antiperovskite Ni3InN | PBEsol+DMFT at 600 K with a fixed double counting | magnetic ions' share of the states at the poorer edge of the gap by DMFT, taken as 0 if there is no gap or a wide band sets it: 0.00 %
Cs2PaF7 (C2/c, No. 15) | r2SCAN meta-GGA | magnetic moment: 0.00 μB/atom
Y12Co6Te (Im-3) | r2SCAN meta-GGA | formation energy: -0.21 eV/atom
TiV3O9 (Cc, No. 9) | PBEsol+DMFT at 600 K | magnetic ions' share of the states at the poorer edge of the gap by DMFT, taken as 0 if there is no gap or a wide band sets it: 42 %
Mn3Si2Se6 (P-31c, No. 163) | r2SCAN meta-GGA | calculated band gap: 1.33 eV
Be2TeSe (I-42d, No. 122) | r2SCAN+rVV10 | magnetic moment: 0.00 μB/atom
Sr4Nb4O11 (P4/mmm, No. 123) | r2SCAN meta-GGA | formation energy: -2.92 eV/atom
CrTeCl (P3m1, No. 156) | r2SCAN+rVV10 | shear modulus: 16 GPa | Young's modulus: 40 GPa
Li(NH3)BH4 (P2_12_12_1, No. 19) | r2SCAN+rVV10 | shear modulus: 3 GPa | Young's modulus: 9 GPa
anti-La2O3-type Mg3N2 | AFQMC on cohesion (with the RPA's size correction) | cohesive energy by AFQMC: 3.67 eV per atom | share of the cohesive energy that comes from correlation: 45.8 % [expt.: Mg3N2 (Ia-3): cohesive energy 442.96 kcal/mol (enthalpy of atomisation at 298.15 K)]
BeSiAsP (Cc, No. 9) | r2SCAN meta-GGA | magnetic moment: 0.00 μB/atom
Zn3Al2Te6 (R3, No. 146) | HSE06 hybrid DFT | calculated band gap: 2.53 eV